Calculated properties

1. KF (Pm-3m), (110) surface plane, 9.0 Å film: WC ionization energy 5.20 eV; vs measured: KF (Fm-3m): ionisation energy = 10.44 eV (photoelectric threshold)
2. InZn₃Ag₃ (P6₃/m), (0001) surface plane, 11.6 Å film: r²SCAN surface energy 0.74 J/m2
3. CuSiAsS (R3m), (11-20) surface, 7.5 Å film: HSE computed band gap 1.25 eV
4. Y2PtTe (R3m), (11-20) surface, 12.4 Å film: LDA work function 3.70 eV
5. USi₂ (I4₁/amd): optB86b-vdW density of states within about 0.2 eV of the Fermi level 1.770 states/eV per atom
6. SnCuPd (I4/mmm), (001) surface plane, 6.8 Å film: HSEsol (remark: doubtful) work function 4.68 eV
7. Zn₅Cu₄Ba₂ (C2/m), (100) surface plane, 5.1 Å film: r2SCAN+SOC (remark: doubtful: it includes the strain energy of another functional's geometry) surface energy 0.72 J/m2
8. SnSi₂N₄ (Pm): r²SCAN mean distance from Sn to its 4 nearest neighbours 1.997 Å
9. kyanite (Al₂SiO₅), ruthenium substitutional on aluminum (RuAl) (site 1 of 4), 1 in 8: LAK net spin moment of the cell 1 μB, largest spin moment on one atom 0.836 μB
10. Cr₅KSe₈ (C2/m): GGA-PBEsol (remark: doubtful: it relaxed to a cell whose proportions differ from the given one's by over 8%) computed gap between filled and empty levels 0.028 eV
11. SiSb4Te7 (P-3m1), In substituting for Si, 1 in 4: rVV10 substitution energy -0.91 eV
12. In₄ZnSb₄Se (Cm): GGA-PBEsol lattice constant a 7.782 Å, lattice constant b 4.571 Å, lattice constant c 18.41 Å, density 5.581 g/cm³, mean distance to the nearest neighbour 2.722 Å, mean distance from Zn to its 4 nearest neighbours 2.669 Å